Calculated properties

We ran B3LYP-D4/C-PCM with no outer waters on aqueous [MnCl3(H2O)3] (octahedral, quintet) and found that its O–H bond length of the H with the most positive partial charge is 0.973 Å, its vibrational zero-point energy is 200.6 kJ/mol and its ligancy of Mn is 6.

When the aqueous [Pb(OH)₂(H₂O)₂] complex (distorted seesaw, singlet) is calculated with B3LYP-D4/C-PCM with no outer waters, the O–H bond length of the H with the most positive partial charge is 0.971 Å, the vibrational zero-point energy is 182.4 kJ/mol and the ligancy of Pb is 4.

We ran B3LYP-D4/C-PCM with no outer waters on [La(HO₂)(H₂O)₇]²⁺(aq) (distorted capped square antiprismatic, singlet, ligand bound by 1 O and 1 OH, protonated at coordinated O; ligand, in any protonation state: peroxide) and found that its O–H bond length of the H with the most positive partial charge is 0.970 Å, its vibrational zero-point energy is 471.3 kJ/mol and its ligancy of La is 9.

We ran B3LYP-D4/C-PCM with no outer waters on the [Pd(OH)(H₂O)₃]⁺ cation in water (square planar, singlet) and found that its O–H bond length of the H with the most positive partial charge is 0.975 Å, its vibrational zero-point energy is 235.4 kJ/mol and its ligancy of Pd is 4.